Computed values

quartz (SiO2) (space group P3221), Zr_Si-P_Si associate, q = +1
functional: r2SCAN
net atomic charge from Bader analysis for one Si atom 4.3 Å from the center of the defect: 3.23 e
net atomic charge from Bader analysis for one Si atom 4.5 Å from the center of the defect: 3.24 e
net atomic charge from Bader analysis for one O atom 5.0 Å from the center of the defect: -1.62 e

Si(100)-(2×1) with two Br atoms per dimer, one at each end, surface Si atom (bonded to 4 Si; 3.3 Å below the surface's top heavy atom; one of 8 alike)
functional: r²SCAN on r²SCAN+rVV10 geometries
ground-state Bader charge of Si: 0.05 e
atoms-in-molecules (AIM) charge on Si with the core vacancy present and its charge counted: -1.48 e